hybrid DFT (HSE06) predicts that a C–Zn defect pair (C<sub>i</sub>–Zn<sub>Si</sub>) in diamond cubic silicon (space group Fd-3m) (net spin 1 μB at charge +1 and 0 μB at charge 0) (remark: it has rearranged away from the named sites; the same atoms are lower as another defect) has a transition level above valence band (+1/0) of 0.34 eV and a transition level below conduction band (+1/0) of 0.80 eV.
hybrid DFT (HSE06) gives a vanadium atom occupying a Ta lattice site in orthorhombic tantalum(V) nitride (on the 8f site with 6 N neighbours at a mean 2.09 Å) (remark: less sure for a partly filled d or f shell; this method missed its lab check) a transition level above valence band (+4/0) of 0.74 eV, a transition level below conduction band (+4/0) of 1.53 eV, a transition level above valence band (0/-1) of 1.41 eV, a transition level below conduction band (0/-1) of 0.87 eV, a transition level above valence band (-1/-2) of 1.71 eV and a transition level below conduction band (-1/-2) of 0.56 eV.
HISS predicts that a Si–Si defect pair (SiHf–SiHf) in monoclinic hafnium oxide (space group P2<sub>1</sub>/c) (net spin 0 μB at charge 0 and 1 μB at charge -1) (remark: one charge is never the lowest (negative U); this method missed its lab check) has a transition level above valence band (0/-1) of 5.50 eV and a transition level below conduction band (0/-1) of 1.08 eV.
DD-RSH-CAM predicts that a Ce atom occupying a Mo lattice site (CeMo) in hexagonal molybdenum ditelluride (remark: less sure for a partly filled d or f shell; not checked against measurements) has a transition level above valence band (-1/-2) of 0.59 eV and a transition level below conduction band (-1/-2) of 0.55 eV.
hybrid DFT (HSE06) predicts that an Au atom occupying a Nb lattice site (AuNb) in zeta-niobium pentoxide (remark: spin-orbit coupling matters here, and is left out; less sure for a partly filled d or f shell; the host's gap is unsure) has a transition level above valence band (0/-2) of 1.91 eV, a transition level below conduction band (0/-2) of 2.18 eV, a transition level above valence band (-2/-3) of 2.93 eV, a transition level below conduction band (-2/-3) of 1.15 eV, a transition level above valence band (-3/-4) of 3.18 eV and a transition level below conduction band (-3/-4) of 0.91 eV.
hybrid DFT (HSE06) predicts that a Ta interstitial defect (Ta<sub>i</sub>) in alpha-alumina (space group R-3c) (net spin 1 μB at charge +4 and 0 μB at charge +3) (remark: the same atoms are lower as another defect; an unsure charge correction) has a transition level above valence band (+4/+3) of 3.65 eV and a transition level below conduction band (+4/+3) of 4.47 eV.
hybrid DFT (HSE06) gives a H–vacancy defect pair (H<sub>i</sub>–v<sub>C</sub>) in 4H-silicon carbide (space group P6<sub>3</sub>mc) (on the quasi-cubic site of C, net spin 1 μB at charge 0 and 0 μB at charge -1) a transition level above valence band (0/-1) of 2.60 eV and a transition level below conduction band (0/-1) of 0.54 eV.
DD-RSH-CAM predicts that a Sr atom occupying a Hf lattice site (SrHf) in ordered Hf<sub>0.5</sub>Zr<sub>0.5</sub>O<sub>2</sub> (space group P2<sub>1</sub>) (an ordered alloy) has a transition level above valence band (0/-2) of 1.92 eV and a transition level below conduction band (0/-2) of 4.80 eV.
DFT (r2SCAN) predicts that a Li–Ge defect pair (LiGa–GeGa) in wurtzite gallium nitride (space group P6<sub>3</sub>mc) (net spin 2 μB at charge +1 and 1 μB at charge 0) (remark: one charge would lose its carrier to a band; this method missed its lab check) has a transition level above valence band (+1/0) of -0.07 eV and a transition level below conduction band (+1/0) of 2.43 eV.
r²SCAN with HSE06 band edges gives a Pt interstitial defect (Pt<sub>i</sub>) in magnesium aluminate spinel (space group Fd-3m) (remark: a lower state may be missing; spin-orbit coupling matters here, and is left out; less sure for a partly filled d or f shell; the host's gap may be too narrow) a transition level above valence band (+2/+1) of 2.98 eV, a transition level below conduction band (+2/+1) of 4.21 eV, a transition level above valence band (+1/0) of 3.50 eV and a transition level below conduction band (+1/0) of 3.68 eV.
DD-r²SCAN gives a Nb–N defect pair (NbSn–NO) in tetragonal rutile tin dioxide (in its lowest form at each charge) (remark: the pair may not be bound; its two charges lie on unlike sites or axes; not checked against measurements) a transition level above valence band (+1/0) of 2.04 eV, a pressure coefficient of the transition level's height above the valence band (+1/0) of -5 meV/GPa and a pressure coefficient of the transition level's depth below the conduction band (+1/0) of 59 meV/GPa.
DD-r²SCAN gives Mo on Cd's site in zinc-blende CdTe (space group F-43m) (net spin 2 μB at charge +2 and 3 μB at charge +1) a transition level above valence band (+2/+1) of 0.52 eV and a transition level below conduction band (+2/+1) of 1.27 eV.
G₀W₀@r²SCAN + r²SCAN relaxation energies gives a Ni interstitial defect (Ni<sub>i</sub>) in ceria (CeO<sub>2</sub>) (space group Fm-3m) (remark: a lower state may be missing; a charge may not be stable; less sure for a partly filled d or f shell; r2SCAN misplaces the host's 4f levels; the host's gap may be too narrow; a doubtful quasiparticle; not converged with the cell's size; not checked against measurements) a transition level above valence band (+1/0) of 3.06 eV.
hybrid DFT (HSE06) gives a Si–Ge defect pair (SiY–GeY) in cubic yttrium oxide (space group Ia-3) (in its lowest form at each charge) (remark: its two charges lie on unlike sites or axes; not checked against measurements) a transition level above valence band (+2/0) of 3.35 eV, a pressure coefficient of the transition level's height above the valence band (+2/0) of 45 meV/GPa and a pressure coefficient of the transition level's depth below the conduction band (+2/0) of -16 meV/GPa.
DD-PBE0 on r²SCAN geometries gives an interstitial Ca atom in phosphosilicate glass with P/Si ratio 1/8 (mean over cells' lowest sites) (remark: not checked against measurements; the glass is a bond-switching model) a transition level above valence band (+2/0) of 5.52 eV.
r²SCAN+rVV10 with HSE06 band edges gives a Ru interstitial defect (Ru<sub>i</sub>) in ordered Mg<sub>0.75</sub>Cd<sub>0.25</sub>Te (space group P-43m) (an ordered alloy) (remark: a lower state may be missing; spin-orbit coupling matters here, and is left out; less sure for a partly filled d or f shell; the host's gap may be too narrow) a transition level above valence band (+2/+1) of 0.55 eV, a transition level below conduction band (+2/+1) of 2.20 eV, a transition level above valence band (+1/0) of 1.56 eV, a transition level below conduction band (+1/0) of 1.19 eV, a transition level above valence band (0/-1) of 2.42 eV and a transition level below conduction band (0/-1) of 0.34 eV.
hybrid DFT (HSE06) gives interstitial F in Aurivillius-phase SrBi2Ta2O9 (space group Cmc21) (remark: a lower state may be missing; the host's gap is unsure; the guest may have taken a host atom's site; this method missed its lab check) a transition level above valence band (+4/+1) of 1.09 eV, a transition level below conduction band (+4/+1) of 2.67 eV, a transition level above valence band (+1/-1) of 1.64 eV and a transition level below conduction band (+1/-1) of 2.12 eV.
hybrid DFT (HSE06) gives P on the Ga site (PGa) in zinc blende gallium phosphide (net spin 1 μB at charge +1 and 0 μB at charge 0) a transition level above valence band (+1/0) of 1.23 eV and a transition level below conduction band (+1/0) of 1.03 eV.
DFT (r2SCAN) gives an O–Ge defect pair (O<sub>i</sub>–Ge<sub>Si</sub>) in alpha-quartz silica (in its lowest form at each charge) (remark: not checked against measurements) a transition level above valence band (-1/-2) of 3.63 eV, a pressure coefficient of the transition level's height above the valence band (-1/-2) of 131 meV/GPa and a pressure coefficient of the transition level's depth below the conduction band (-1/-2) of -38 meV/GPa.
DD-r²SCAN gives S on As's site next to Sn on Ga's site in zinc-blende GaAs (space group F-43m) (in its lowest form at each charge) (remark: the pair may not be bound) a transition level above valence band (+2/0) of 0.85 eV, a pressure coefficient of the transition level's height above the valence band (+2/0) of -1 meV/GPa and a pressure coefficient of the transition level's depth below the conduction band (+2/0) of 115 meV/GPa.
hybrid DFT (HSE06) predicts that a Bi atom occupying a Zn lattice site (BiZn) in ordered ZnSe<sub>0.25</sub>S<sub>0.75</sub> (space group P-43m) (an ordered alloy) (remark: spin-orbit coupling matters here, and is left out; the host's gap may be too narrow) has a transition level above valence band (+1/0) of 2.24 eV, a transition level below conduction band (+1/0) of 0.79 eV, a transition level above valence band (0/-1) of 2.79 eV and a transition level below conduction band (0/-1) of 0.24 eV.
hybrid DFT (HSE06) predicts that a F–Si defect pair (F<sub>i</sub>–Si<sub>Ge</sub>) in germanium-I (in its lowest form at each charge) has a transition level above valence band (+1/-1) of 0.19 eV, a pressure coefficient of the transition level's height above the valence band (+1/-1) of -34 meV/GPa and a pressure coefficient of the transition level's depth below the conduction band (+1/-1) of 85 meV/GPa.
DD-RSH-CAM predicts that a Hf atom occupying a Ga lattice site (HfGa) in luzonite-type Ga<sub>0.75</sub>Al<sub>0.25</sub>As (an ordered alloy) (remark: spin-orbit coupling matters here, and is left out; less sure for a partly filled d or f shell; this method missed its lab check) has a transition level above valence band (+1/0) of 1.40 eV and a transition level below conduction band (+1/0) of 0.49 eV.
DD-RSH-CAM gives a Pt atom occupying a Mg lattice site (PtMg) in ordered Mg<sub>0.5</sub>Zn<sub>0.5</sub>O (space group Pmc2<sub>1</sub>) (an ordered alloy) (remark: spin-orbit coupling matters here, and is left out; less sure for a partly filled d or f shell; the host's gap may be too wide) a transition level above valence band (+3/+2) of 0.66 eV, a transition level below conduction band (+3/+2) of 5.08 eV, a transition level above valence band (+2/+1) of 2.17 eV, a transition level below conduction band (+2/+1) of 3.57 eV, a transition level above valence band (+1/0) of 3.38 eV and a transition level below conduction band (+1/0) of 2.36 eV.